OFR2 run on SnPtRuSc (I-4m2) finished: formation energy = -0.71 eV/atom